formula	space group	functional	polycrystalline shear modulus in the Voigt-Reuss-Hill approximation [GPa]	aggregate Young's modulus Y (VRH) [GPa]	single-crystal elastic constant C11 [GPa]	single-crystal elastic constant C12 [GPa]	single-crystal elastic constant C13 [GPa]	single-crystal elastic constant C33 [GPa]
trigonal Ga$_{2}$InAs$_{2}$Sb	P3m1	PET-OMAD-S (machine-learned potential)	28.01	71.64	95.38	34.46	29.67	107.3